DFT results

formula	space group	case	expt.	method	calculated smallest direct gap [eV]
GaBPSb	No. 156	-	-	GGA-PBEsol	0.813
hexagonal La2O2S	-	+1.5% biaxial strain in the (0001) plane	-	GGA-PBEsol	3.247
cubic LiI	-	-1% uniaxial strain along [001]	unstrained LiI (NaCl structure, Fm-3m): band gap 6.1 eV	GW (G0W0 from PBE)	6.269
cubic BAs	-	+0.8% uniaxial strain along [001]	unstrained BAs (F-43m): smallest direct gap 4.12 eV (298 K, ellipsometry)	r²SCAN	3.392
ZrSiC2	No. 156	-	-	HSE	1.581
anatase TiO2	I41/amd	+1% biaxial strain in the (001) plane	unstrained TiO2 (anatase, I41/amd): smallest direct gap 3.5 eV	GFN1-xTB (tight binding)	1.751
zincblende SiGe	-	-1.5% biaxial strain in the (001) plane, other dimensions held	-	WC	1.882
α-Li2O	-	-2% biaxial strain in the (001) plane	-	PBE+D3	5.727
AlBP2	No. 160	-	-	PBE0@PBE	3.029
In2AlP3	I-4m2	-	-	GGA-PBEsol	1.265
LuBSe3	No. 167	-	-	HSE06@PBE	2.863
BeCdSSe	No. 156	-3.6% biaxial strain in the (0001) plane	-	HSE06@PBE	1.412